Simulation summary

| Crystal | Space group | Method | Remark | Result |
|---|---|---|---|---|
| C5H4I2OS2 | C2/c, no. 15 | SevenNet-0+D3(BJ) (machine-learned potential) | - | ΔEf -0.21 eV atom⁻¹ |
| Ba2FeZnN | P4/mmm, no. 123 | r2SCAN+rVV10 | not the ground state; doubtful | calculated E_gap 0.00 eV |